{"formula": "GaZn3Y4", "sg": "R-3m, rhombohedral", "xc": "DFT (PBEsol)", "lattice constant a [Å]": 4.983, "lattice constant c [Å]": 24.44}